DFT results

Q: What does PBEsol on HSE06 geometries give for substitutional Co on the Al site (Co_Al) in α-Al2O3 (charge -2, spin 1, about C3 symmetry, nucleus: O with 4 Al at 1.81 to 2.08 Å, 4.23 Å from the atom with the most spin, mean of 3 alike) (remark: the sign means little, as η is near 1)?
A: The quadrupole coupling eQVzz/h of ¹⁷O is 2.05 MHz.

Task: estimate the r2SCAN on HSE06 geometries result for substitutional Os on the Zr site (Os_Zr) in m-ZrO2 (charge +3, spin 1/2, about C1 symmetry, nucleus: O with 1 Os at 1.82 Å and 2 Zr at 2.30 to 2.32 Å, 1.82 Å from the atom with the most spin).
Answer: quadrupole coupling eQVzz/h of ¹⁷O 6.05 MHz and net spin on the atom (in its Voronoi cell) 0.053 electrons

Task: estimate the r2SCAN on HSE06 geometries result for Ca on Hf's site next to interstitial H in monoclinic HfO2 [P21/c] (charge 0, spin 1/2, about C1 symmetry, nucleus: O with 2 Hf at 2.07 to 2.12 Å, 1 O at 2.31 Å and 1 Ca at 2.48 Å, with the most spin) (remark: this charge is never the stable one).
Answer: quadrupole coupling eQVzz/h of ¹⁷O -9.82 MHz and net spin on the atom (in its Voronoi cell) 0.575 electrons

Task: estimate the PBEsol on HSE06 geometries result for substitutional As on the Ga site (As_Ga) in β-Ga2O3 [C2/m] (charge +1, spin 1/2, on the Ga site with 4 O at a mean 1.84 Å, about Cs symmetry, nucleus: O with 1 As at 1.80 Å and 2 Ga at 1.96 Å, 1.8 Å from the atom with the most spin) (remark: this charge is never the stable one; the sign means little, as η is near 1).
Answer: quadrupole coupling eQVzz/h of ¹⁷O 5.92 MHz

Task: estimate the r2SCAN on HSE06 geometries result for substitutional Pt on the Hf site (Pt_Hf) in ordered Hf0.5Zr0.5O2 [Pc] (polar orthorhombic phase, Hf and Zr in alternate (001) planes, charge -3, spin 1/2, about C1 symmetry, nucleus: O with 1 Pt at 2.00 Å, 2 Zr at 2.04 to 2.44 Å and 1 Hf at 2.20 Å, 2.0 Å from the atom with the most spin, mean of 2 alike) (remark: this charge is never the stable one).
Answer: quadrupole coupling eQVzz/h of ¹⁷O -4.46 MHz and net spin on the atom (in its Voronoi cell) 0.018 electrons